First-principles data

An Al–Ge defect pair (AlY–GeY) in cubic yttria in Ia-3 (charge 0, spin 1/2, on the Y site with 6 O at a mean 2.28 Å and the Y site with 6 O at a mean 2.28 Å, about C1 symmetry, nucleus: Y with 6 O at 2.25 to 2.37 Å, 3.79 Å from the atom with the most spin) was studied in DD-PBE0 on HSE06 geometries (remark: this charge is never the stable one), where its net unpaired spin inside the atomic Voronoi polyhedron equals 0.006 electrons.

Within r2SCAN, an H on metal at an O vacancy holding one H (charge +1) in amorphous In-Ga-Zn-O (In:Ga:Zn = 1:2:1) (remark: such values missed their lab check, which had only other elements; a learned potential made the glass; some sites include a lasting rearrangement of the glass) is found to have an average of abs(C_Q) for hydrogen-2 over the 7 sites where it is bound to 1 In and 1 Ga of 0.073 MHz and an average of abs(C_Q) for hydrogen-2 over the 3 sites where it is bound to 1 In and 1 Zn of 0.053 MHz.

Vanadium replacing B in c-boron nitride (charge 0, spin 1, about Td symmetry, nucleus: N with 3 B at 1.52 Å and 1 V at 1.83 Å, 1.83 Å from the atom with the most spin, mean of 4 alike) was studied in DD-PBE0 on HSE06 geometries, where its isotropic ¹⁴N hfcc equals -3.55 MHz, its nitrogen-14 anisotropic hyperfine parameter (A∥ − a)/2 equals -0.30 MHz, its ¹⁴N NQCC equals -2.21 MHz and its net unpaired spin inside the atomic Voronoi polyhedron equals 0.017 electrons.

In on Sn's site next to Sb on Sn's site in rutile SnO2 in P42/mnm (charge +1, spin 1/2, about Cs symmetry, nucleus: Sb with 6 O at 1.96 to 2.01 Å, part of the defect, 5.08 Å from the atom with the most spin) was studied in PBEsol on HSE06 geometries (remark: the isotropic part lacks core polarization; in a test radical the isotropic part was over 25% off the all-electron value), where its A_iso(¹²¹Sb) equals -5.02 MHz and its b(¹²¹Sb) (hyperfine convention A∥ = a + 2b) equals 0.10 MHz.